Simulation summary

OFR2 run on CsBrI2 (space group R-3m) finished: calculated smallest direct gap = 1.771 eV